First-principles data

Task: estimate the r²SCAN result for WPbO4 [P2_13].
Answer: hole conductivity effective mass (directional harmonic mean) 4.265 m0

Q: What does GAM give for Zn4SbP3Cl4 [Cm]?
A: The hole conductivity effective mass (directional harmonic mean) is 0.455 m0.

Task: estimate the r²SCAN result for Zn2As2O7 [P-1].
Answer: hole conductivity effective mass (directional harmonic mean) 2.091 m0 and median ħω of optical transitions 10.00 eV

Q: What does r²SCAN give for Zn5In2Se8 [I-4m2]?
A: The hole conductivity effective mass (directional harmonic mean) is 0.375 m0.